Calculated properties

crystal	space group	system	theory	formation enthalpy [eV]
ZrTa5C6	P-3m1	neutral V_{C} center (site 2 of 3), 36-atom simulation cell, with respect to the elemental phases	MACE-MPA-0 (machine-learned potential)	0.39
ordered Mg0.25Cd0.25Zn0.5O	P3m1	neutral V_{O} center (next to 4 Zn), 32-atom simulation cell, with respect to the elemental phases	SevenNet-l3i5 (machine-learned potential)	4.06
ordered Ge0.5Si2.5N4	F-43m	neutral Ge_{Si} center (6-fold site), 28-atom simulation cell, with respect to the elemental phases	PET-OMat-S (machine-learned potential)	2.86
ordered Cd0.2Zn0.8S0.8Se0.2	Imm2	neutral V_{Zn} center (site 4 of 4), 30-atom simulation cell, with respect to the elemental phases	PBE	4.01